| Compound | Space group | System | Functional | Remark | IP [eV] |
|---|---|---|---|---|---|
| CaBe$_2$N$_2$ (10$\bar{1}$1) | P$\bar{3}$m1, No. 164 | - | r2SCAN meta-GGA | - | 3.1 |
| TiSi$_2$O$_6$ (001) | C2, No. 5 | - | r²SCAN+rVV10 | - | 8.5 |
| strontium hydroxide iodide (101) | Pnma, No. 62 | - | r2SCAN meta-GGA | - | 5.6 |
| orthorhombic perovskite strontium metaplumbate (121) | - | - | r²SCAN+rVV10 | - | 6.3 |
| Ca$_2$Sn$_3$O$_8$ (100) | C2/m, No. 12 | - | r2SCAN meta-GGA | - | 4.4 |
| (-211)-oriented triclinic lanthanum holmium silver oxide La7HoAg8O16 surface | #2 | - | r2SCAN meta-GGA | 4f levels left out | 4.9 |
| CaMgGe | Pnma | (100) surface | r2SCAN meta-GGA | - | 2.1 |
| beryllium telluride (001) | P4/nmm, No. 129 | - | r²SCAN+rVV10 | - | 5.1 |
| CuAlTeS (010) | Cc, No. 9 | - | r²SCAN+rVV10 | - | 5.4 |
| matlockite-type BaIF | P4/nmm | (001) surface | r²SCAN+rVV10 | - | 7.0 |
| K$_2$ZnSnTe$_4$ (110) | I$\bar{4}$2m, No. 121 | - | r²SCAN+rVV10 | - | 3.4 |
| ilmenite NiTiO3 | R-3 | (10-14) surface | r2SCAN meta-GGA | - | 6.6 |
| (001)-oriented monoclinic AgSeO3 surface | #12 | - | r²SCAN+rVV10 | - | 5.9 |
| Na2O2 | Immm | (011) surface | r2SCAN meta-GGA | - | 3.1 |
| AgBi$_3$S$_5$ (11$\bar{1}$) | C2/m, No. 12 | - | r²SCAN+rVV10 | - | 5.1 |
| BaNd2ZnO5 | I4/mcm | (112) surface | r²SCAN+rVV10 | 4f levels left out | 5.1 |
| Bi2SeS2 | R-3m | (0001) surface | r2SCAN meta-GGA | - | 6.6 |
| SrCa$_2$O$_3$ (10$\bar{1}$2) | P$\bar{3}$m1, No. 164 | - | r²SCAN+rVV10 | - | 4.0 |
| SrAg$_2$SiS$_4$ (010) | I222, No. 23 | - | r²SCAN+rVV10 | - | 5.3 |
| monocalcium ferrite (130) | Cmcm, No. 63 | - | r²SCAN+U | - | 4.8 |
| LaSiO$_3$F (10$\bar{1}$0) | P$\bar{6}$2c, No. 190 | - | r2SCAN meta-GGA | - | 6.2 |
| NaVO$_2$F$_2$ (001) | P2$_1$, No. 4 | - | r²SCAN+rVV10 | - | 7.6 |
| Pb$_3$TeO$_6$ (100) | C2/c, No. 15 | - | r²SCAN+rVV10 | - | 5.3 |
| Sr$_2$La$_2$O$_5$ (110) | Cmce, No. 64 | - | r2SCAN meta-GGA | - | 4.4 |